{"compound": "MgNiO2", "space_group": "No. 166", "system": "temperature: 300", "method": "Boltzmann equation in r²SCAN+U", "remark": "without scattering by spins", "average lattice thermal conductivity at room temperature (r2SCAN+U) [W m⁻¹ K⁻¹]": 25.8, "minimum over directions of the lattice thermal conductivity κl at room temperature from Boltzmann transport using r2SCAN with a Hubbard U correction [W m⁻¹ K⁻¹]": 22.71, "ratio of κph along the most conductive direction to that along the least conductive (300 K, Boltzmann equation, r²SCAN+U)": 1.21}
{"compound": "FeGaF6", "space_group": "No. 148", "system": "temperature: 300", "method": "Boltzmann equation in r²SCAN+U", "remark": "without scattering by spins", "average lattice thermal conductivity at room temperature (r2SCAN+U) [W m⁻¹ K⁻¹]": 8.90, "minimum over directions of the lattice thermal conductivity κl at room temperature from Boltzmann transport using r2SCAN with a Hubbard U correction [W m⁻¹ K⁻¹]": 7.66, "ratio of κph along the most conductive direction to that along the least conductive (300 K, Boltzmann equation, r²SCAN+U)": 1.48}
{"compound": "Mg6Ni3Mn2O12", "space_group": "C2", "system": "temperature: 300", "method": "Boltzmann equation in r²SCAN+U", "remark": "without scattering by spins", "average lattice thermal conductivity at room temperature (r2SCAN+U) [W m⁻¹ K⁻¹]": 9.68, "minimum over directions of the lattice thermal conductivity κl at room temperature from Boltzmann transport using r2SCAN with a Hubbard U correction [W m⁻¹ K⁻¹]": 9.20, "ratio of κph along the most conductive direction to that along the least conductive (300 K, Boltzmann equation, r²SCAN+U)": 1.09}
{"compound": "Nd3Ni2Sb3O14", "space_group": "No. 5", "system": "temperature: 300", "method": "Boltzmann equation in r²SCAN+U", "remark": "without scattering by spins", "average lattice thermal conductivity at room temperature (r2SCAN+U) [W m⁻¹ K⁻¹]": 5.00, "minimum over directions of the lattice thermal conductivity κl at room temperature from Boltzmann transport using r2SCAN with a Hubbard U correction [W m⁻¹ K⁻¹]": 4.46, "ratio of κph along the most conductive direction to that along the least conductive (300 K, Boltzmann equation, r²SCAN+U)": 1.24}
{"compound": "Cs4CoTiO6", "space_group": "No. 12", "system": "temperature: 300", "method": "Boltzmann equation in r²SCAN+U", "remark": "without scattering by spins", "average lattice thermal conductivity at room temperature (r2SCAN+U) [W m⁻¹ K⁻¹]": 0.90, "minimum over directions of the lattice thermal conductivity κl at room temperature from Boltzmann transport using r2SCAN with a Hubbard U correction [W m⁻¹ K⁻¹]": 0.61, "ratio of κph along the most conductive direction to that along the least conductive (300 K, Boltzmann equation, r²SCAN+U)": 2.32}
{"compound": "Sr3WO6 (tristrontium tungstate)", "space_group": "No. 14", "system": "temperature: 300", "method": "Boltzmann equation in r²SCAN+U", "average lattice thermal conductivity at room temperature (r2SCAN+U) [W m⁻¹ K⁻¹]": 1.81, "minimum over directions of the lattice thermal conductivity κl at room temperature from Boltzmann transport using r2SCAN with a Hubbard U correction [W m⁻¹ K⁻¹]": 1.71, "ratio of κph along the most conductive direction to that along the least conductive (300 K, Boltzmann equation, r²SCAN+U)": 1.15, "mode-averaged phonon linewidth normalized by frequency at room temperature in r2SCAN with a Hubbard U correction [%]": 4.6, "off-diagonal share of the phonon thermal conductivity at room temperature in an r2SCAN+U BTE calculation [%]": 25.11}
{"compound": "CdNiPt2O6", "space_group": "Cmmm", "system": "temperature: 300", "method": "Boltzmann equation in r²SCAN+U", "average lattice thermal conductivity at room temperature (r2SCAN+U) [W m⁻¹ K⁻¹]": 41.6, "minimum over directions of the lattice thermal conductivity κl at room temperature from Boltzmann transport using r2SCAN with a Hubbard U correction [W m⁻¹ K⁻¹]": 32.37, "ratio of κph along the most conductive direction to that along the least conductive (300 K, Boltzmann equation, r²SCAN+U)": 1.76, "mean fractional linewidth ⟨Γ/ω⟩ at room temperature from the r2SCAN+U phonon Boltzmann equation [%]": 0.50, "off-diagonal share of the phonon thermal conductivity at room temperature in an r2SCAN+U BTE calculation [%]": 0.36}
{"compound": "NaNiCr(PO4)2", "space_group": "No. 8", "system": "temperature: 300", "method": "Boltzmann equation in r²SCAN+U", "remark": "without scattering by spins", "average lattice thermal conductivity at room temperature (r2SCAN+U) [W m⁻¹ K⁻¹]": 4.60, "minimum over directions of the lattice thermal conductivity κl at room temperature from Boltzmann transport using r2SCAN with a Hubbard U correction [W m⁻¹ K⁻¹]": 2.95, "ratio of κph along the most conductive direction to that along the least conductive (300 K, Boltzmann equation, r²SCAN+U)": 1.87}
{"compound": "TaV3O6", "space_group": "R3", "system": "temperature: 300", "method": "Boltzmann equation in r²SCAN+U", "remark": "without scattering by spins", "average lattice thermal conductivity at room temperature (r2SCAN+U) [W m⁻¹ K⁻¹]": 14.3, "minimum over directions of the lattice thermal conductivity κl at room temperature from Boltzmann transport using r2SCAN with a Hubbard U correction [W m⁻¹ K⁻¹]": 13.82, "ratio of κph along the most conductive direction to that along the least conductive (300 K, Boltzmann equation, r²SCAN+U)": 1.11}
{"compound": "Mg15CoO16", "space_group": "No. 166", "system": "temperature: 300", "method": "Boltzmann equation in r²SCAN+U", "remark": "without scattering by spins", "average lattice thermal conductivity at room temperature (r2SCAN+U) [W m⁻¹ K⁻¹]": 26.8}
{"compound": "Mg2Mo3O8", "space_group": "P63mc", "system": "temperature: 300", "method": "Boltzmann equation in r²SCAN+U", "average lattice thermal conductivity at room temperature (r2SCAN+U) [W m⁻¹ K⁻¹]": 18.6, "minimum over directions of the lattice thermal conductivity κl at room temperature from Boltzmann transport using r2SCAN with a Hubbard U correction [W m⁻¹ K⁻¹]": 11.78, "ratio of κph along the most conductive direction to that along the least conductive (300 K, Boltzmann equation, r²SCAN+U)": 1.87, "mean fractional linewidth ⟨Γ/ω⟩ at room temperature from the r2SCAN+U phonon Boltzmann equation [%]": 0.81, "off-diagonal share of the phonon thermal conductivity at room temperature in an r2SCAN+U BTE calculation [%]": 2.01}
{"compound": "W4SiO12", "space_group": "C2/c", "system": "temperature: 300", "method": "Boltzmann equation in r²SCAN+U", "remark": "without scattering by spins", "average lattice thermal conductivity at room temperature (r2SCAN+U) [W m⁻¹ K⁻¹]": 0.93, "minimum over directions of the lattice thermal conductivity κl at room temperature from Boltzmann transport using r2SCAN with a Hubbard U correction [W m⁻¹ K⁻¹]": 0.88, "ratio of κph along the most conductive direction to that along the least conductive (300 K, Boltzmann equation, r²SCAN+U)": 1.13}
{"compound": "Nd3Ni2TaO9", "space_group": "No. 14", "method": "Boltzmann equation in r²SCAN+U", "remark": "without scattering by spins", "average lattice thermal conductivity at room temperature (r2SCAN+U) [W m⁻¹ K⁻¹]": 2.71}
{"compound": "Mg2NiO3", "space_group": "No. 194", "system": "temperature: 300", "method": "Boltzmann equation in r²SCAN+U", "remark": "without scattering by spins", "average lattice thermal conductivity at room temperature (r2SCAN+U) [W m⁻¹ K⁻¹]": 16.82, "minimum over directions of the lattice thermal conductivity κl at room temperature from Boltzmann transport using r2SCAN with a Hubbard U correction [W m⁻¹ K⁻¹]": 11.38, "ratio of κph along the most conductive direction to that along the least conductive (300 K, Boltzmann equation, r²SCAN+U)": 1.72}
{"compound": "TiTaVO6", "space_group": "No. 109", "system": "temperature: 300", "method": "Boltzmann equation in r²SCAN+U", "remark": "without scattering by spins", "average lattice thermal conductivity at room temperature (r2SCAN+U) [W m⁻¹ K⁻¹]": 3.72}
{"compound": "NiPtO3", "space_group": "R-3", "system": "temperature: 300", "method": "Boltzmann equation in r²SCAN+U", "remark": "without scattering by spins", "average lattice thermal conductivity at room temperature (r2SCAN+U) [W m⁻¹ K⁻¹]": 26.2, "minimum over directions of the lattice thermal conductivity κl at room temperature from Boltzmann transport using r2SCAN with a Hubbard U correction [W m⁻¹ K⁻¹]": 18.83, "ratio of κph along the most conductive direction to that along the least conductive (300 K, Boltzmann equation, r²SCAN+U)": 1.59}